{"compound": "diffusion of the pair of substitutional Ge and a vacancy on Si sites along the Σ19 (331)[1-10] symmetric tilt grain boundary in diamond-cubic Si", "system": "charge 0", "method": "HSE06", "remark": "not checked against measurements; not relaxed in its magnetic state", "migration barrier (along [1-10]) [eV]": 1.61, "migration barrier (along [11-6]) [eV]": 2.14, "migration barrier in the easiest direction minus the bulk's [eV]": 1.00, "migration barrier in the easiest direction minus the bulk's, plus the segregation energy [eV]": -0.13}